r2SCAN with HSE06 band edges predicts that V on Nb's site in Sr2AlNbO6 (Fm-3m) (in the growth that favours it most) has a formation energy with Fermi level in mid gap of 0.89 eV.

r2SCAN with HSE06 band edges predicts that Mn on In's site in In6MoO12 (R-3) (in the growth that favours it most) has a formation energy with Fermi level in mid gap of 0.02 eV.

r2SCAN with HSE06 band edges gives a Ba-on-Hf antisite in Ba₃Hf₂O₇ (#139) (Δμ at the growth limit of lowest defect ΔHf) a formation energy with Fermi level in mid gap of 2.62 eV.

r2SCAN+rVV10 with HSE06 band edges gives V on W's site in Bi6WO12 (R-3) (in the growth that favours it most) a formation energy with Fermi level in mid gap of 1.13 eV.

r2SCAN with HSE06 band edges gives La substituting for Ba in orthorhombic Ba₂SiO₄ (#62) (Wyckoff 4c, x = 0.01, y = 0.25, z = 0.19, in the chemical potential limit that most favors the defect) (remark: further charges may be stable) a formation energy with Fermi level in mid gap of -0.95 eV.

r2SCAN with HSE06 band edges gives Al substituting for Hf in NASICON-type NaHf₂(AsO₄)₃ (Δμ at the growth limit of lowest defect ΔHf) (remark: further charges may be stable) a formation energy with Fermi level in mid gap of 0.55 eV.

r2SCAN with HSE06 band edges gives a F interstitial in Y(SeO₃)F (#11) (Δμ at the growth limit of lowest defect ΔHf) a formation energy with Fermi level in mid gap of 0.05 eV.

r2SCAN with HSE06 band edges predicts that Mn substituting for As in PbAs₂O₆ (#162) (Δμ at the growth limit of lowest defect ΔHf) (remark: further charges may be stable) has a formation energy with Fermi level in mid gap of -0.23 eV.

r2SCAN with HSE06 band edges gives a K interstitial in K₂(OH)Br (#11) (Δμ at the growth limit of lowest defect ΔHf) a formation energy with Fermi level in mid gap of -0.21 eV.

r2SCAN with HSE06 band edges gives Mg on In's site in La3InO6 (Cmc21) (in the growth that favours it most) a formation energy with Fermi level in mid gap of 0.33 eV.

r2SCAN with HSE06 band edges gives Nb on Hf's site in Hf3SiO8 (I-42m) (site 4d at 0 0.5 0.25, in the growth that favours it most) a formation energy with Fermi level in mid gap of -0.44 eV.

r2SCAN with HSE06 band edges gives Mg substituting for Ga in Sr₃Ga₄O₉ (#2) (2i site at (0.39, 0.17, 0.8), under the growth conditions most favorable for the defect) a formation energy with Fermi level in mid gap of 0.72 eV.

r2SCAN with HSE06 band edges predicts that Mg substituting for Ga in Sr₂GaTaO₆ (#87) (Δμ at the growth limit of lowest defect ΔHf) has a formation energy with Fermi level in mid gap of -0.75 eV.

r2SCAN with HSE06 band edges gives N substituting for O in Ca₃SiO (#74) (Δμ at the growth limit of lowest defect ΔHf) (remark: Its formation energy is below zero at every Fermi level, so either the crystal takes up this defect in bulk, or a competing phase that would limit it isn't listed) a formation energy with Fermi level in mid gap of -0.43 eV.

r2SCAN with HSE06 band edges predicts that a Ca interstitial in Ca₂SnO₄ (#74) (Δμ at the growth limit of lowest defect ΔHf) (remark: further charges may be stable) has a formation energy with Fermi level in mid gap of -0.92 eV.

r2SCAN with HSE06 band edges predicts that a Nb-site vacancy in Wadsley–Roth Nb₉O₂₁(PO₄) (#82) (Wyckoff position 8g (0.11, 0.67, -0.0), chemical potential limit giving the lowest defect formation energy) (remark: By its imaginary polar vibration the perfect crystal would distort at 0 K, and these numbers are for the undistorted form) has a formation energy with Fermi level in mid gap of 6.01 eV.

r2SCAN with HSE06 band edges predicts that La substituting for Li in ferroelectric LiNbO₃ (Δμ at the growth limit of lowest defect ΔHf) (remark: further charges may be stable) has a formation energy with Fermi level in mid gap of -1.05 eV.

r2SCAN with HSE06 band edges predicts that a Sr interstitial in SrMgGe (#62) (Δμ at the growth limit of lowest defect ΔHf) (remark: further charges may be stable) has a formation energy with Fermi level in mid gap of 3.37 eV.

r2SCAN with HSE06 band edges predicts that a K interstitial in KTaP₂O₆(P₂O₇) (#19) (Δμ at the growth limit of lowest defect ΔHf) (remark: further charges may be stable) has a formation energy with Fermi level in mid gap of 0.15 eV.

r2SCAN with HSE06 band edges gives W substituting for Nb in Mg₃Nb₂O₈ (#64) (Δμ at the growth limit of lowest defect ΔHf) a formation energy with Fermi level in mid gap of -0.29 eV.

r2SCAN with HSE06 band edges predicts that Nb substituting for Zr in BaZrO₃ (#140) (Δμ at the growth limit of lowest defect ΔHf) (remark: further charges may be stable) has a formation energy with Fermi level in mid gap of -1.40 eV.

r2SCAN with HSE06 band edges gives K substituting for Ba in paralstonite BaCa(CO₃)₂ (Δμ at the growth limit of lowest defect ΔHf) (remark: further charges may be stable) a formation energy with Fermi level in mid gap of -0.61 eV.

r2SCAN with HSE06 band edges gives interstitial H in Ba₄Zr₃O₁₀ (#139) (Δμ at the growth limit of lowest defect ΔHf) a formation energy with Fermi level in mid gap of 0.49 eV.

r2SCAN with HSE06 band edges predicts that a Ba-on-In antisite in BaIn₂O₄ (#14) (lattice site 4e (0.44, 0.25, 0.45), growth environment where the defect forms most readily) has a formation energy with Fermi level in mid gap of 1.61 eV.